* α-cristobalite SiO2(101) with 4.9 single silanols per nm², C atom (in CH4Cl2HfN; bonded to 3 H and N) of the adsorbed product of the step O-HfCl3* + MeNH2 → O-HfCl2(NHMe)* + HCl (earlier: HfCl4 binds at O-H and loses Cl as HCl), coverage 0.61 per nm²: HSE06 ΔSCF on r2SCAN+rVV10 geometries (remark: its lab check passed, but had no case like this; the product may have lower forms) binding energy E<sub>b</sub> of the carbon 1s level with respect to the vacuum level of the surface without adsorbates (calibrated to one measured line) 291.12 eV
* (2×2)-O_hcp/Ru(0001) at θ_O = 0.25, C atom (bonded to H, 2 C and Hf; one of 10 alike) of intact adsorbed HfCp2Cl2, coverage = 0.99/nm2: PBEsol ΔSCF on r2SCAN+rVV10 geometries (remark: its lab check passed, but had no case like this) C 1s core-level binding energy relative to E<sub>F</sub> (calibrated against one experimental peak) 284.38 eV
* OH-terminated m-HfO<sub>2</sub>(-111) (terminal OH: 2.3 nm⁻², bridging OH: 2.3 nm⁻²), C atom (bonded to 3 H and C) of intact adsorbed MeCHO, coverage = 0.76/nm2: PBEsol ΔSCF on r2SCAN+rVV10 geometries (remark: its lab check passed, but had no case like this; a bond of the surface opens) binding energy E<sub>b</sub> of the carbon 1s level with respect to the vacuum level of the surface without adsorbates (calibrated to one measured line) 289.58 eV